According to r2SCAN+rVV10 on rescaled rev-vdW-DF2 geometries, Sn-substituted NiAl(100) (Al-terminated, one Al → Sn, site depth 2.9 Å) (remark: the same calculation in rev-vdW-DF2 missed its lab check on pure metals) has an E_seg (vs. equivalent site 5.7 Å deep, negative when this site is preferred) of -0.09 eV.